{"compound": "SrGaGe", "space_group": "P3m1", "method": "DFT (r2SCAN)", "bandwidth of hyperbolic dispersion [eV]": 0.00, "average interband ε₂ between 800 and 2500 nm": 5.8}
{"compound": "Zn5Al", "space_group": "C2/m", "method": "DFT (r2SCAN)", "bandwidth of hyperbolic dispersion [eV]": 0.00, "average interband ε₂ between 800 and 2500 nm": 49}
{"compound": "ordered Cu3Ge0.5Si0.5", "space_group": "P4/mmm", "method": "DFT (r2SCAN)", "bandwidth of hyperbolic dispersion [eV]": 0.00, "average interband ε₂ between 800 and 2500 nm": 25}
{"compound": "La5ScSe6", "space_group": "C2/m", "method": "r2SCAN+rVV10", "bandwidth of hyperbolic dispersion [eV]": 0.00, "average interband ε₂ between 800 and 2500 nm": 5.7}